First-principles data

At the HSE06-D3(BJ)//r2SCAN+rVV10 with a CCSD(T) cluster correction level, the etch step (*O)3Si(OH) + HCl(g) → (*O)3SiCl + H2O(g) (HCl replacing OH) on amorphous SiO2 with 1.4 free OH per nm² (at the Si that starts bonded to O at 1.62, O at 1.64, O at 1.64 and O at 1.66 Å, whose 1.62 Å bond breaks, 1.45 nm² cell) (remark: r2SCAN+rVV10 missed its lab check on barriers; one patch of a glass that a learned potential made; one site of one small amorphous model; other bonds change too; the surface is metastable, as it has a lower form) shows an energy barrier from the adsorbed reactants to the transition state of 1.40 eV, a relative TS energy (separated reactants = 0) of 1.02 eV and a reverse barrier height measured from the adsorbed product state of 1.19 eV.
At the r2SCAN+rVV10 level, the reaction SiHCl* → SiCl* + H* (decomposition of an adsorbed fragment; the group's H moves to a surface Si atom that is bonded to its site) bridging neighbouring atoms of two dimers in one row (Si and Si) on (001)-(2×1) surface of Si, clean away from the reaction site (surface supercell of 2.36 nm²) (remark: this method missed its lab check on barriers; a spin crossing wasn't calculated; a state with two lone dangling bonds may have a lower, spin-polarized form) shows a ΔE‡ of 0.88 eV.
At the ωB97M-V//r2SCAN+rVV10 level, the etch step (*Ge)2SiF2 + HF(g) → (*Ge)SiF3 + *GeH (HF breaking the Si-Ge back bond; once the site has reacted with 1 HF) on H-terminated Si$_{0.5}$Ge$_{0.5}$(100)-(2×1) surface with one H per dimer atom (bonded neighbors of one Si in the initial state: F (1.60 Å), F (1.60 Å), Ge (2.37 Å), Ge (2.37 Å), lateral cell area 1.22 nm²) (remark: r2SCAN+rVV10 missed its lab check on barriers; a lower path may exist; one random arrangement of the alloy) shows an intrinsic activation energy (relative to the adsorbed reactant) of 1.67 eV, a transition-state energy vs. reactants at infinite separation of 1.39 eV and an E$_{a}$,rev of 2.54 eV.